Computed values

Task: estimate the r²SCAN result for Ir$_{4}$La$_{2}$Si$_{3}$Ta (P$\bar{4}$m2).
Answer: shear modulus 60.6 GPa, modulus of elasticity in tension 163 GPa, Poisson's coefficient ν 0.34, theoretical density 11.9 g/cc, bulk modulus under hydrostatic loading 175 GPa and universal anisotropy 0.50

Task: estimate the r²SCAN result for TaCoAu (Cmcm).
Answer: N(E$_{F}$) including spin-orbit coupling 0.38 per eV per atom

Q: What does r2SCAN+U give for FeCm2SbO7 (Imma)?
A: The a-axis hole mass m$_{h}$,a is 2.0 m_e, the effective hole mass along the crystallographic c axis is 2.5 m_e and the hole effective mass along b is 3.6 m_e.

Task: estimate the r2SCAN+rVV10 result for Ba$_{4}$Sb$_{4}$Si (P4$_{2}$/nmc).
Answer: m$_{e}$* (∥ ab) 0.47 m_e and electron effective mass along c 1.2 m_e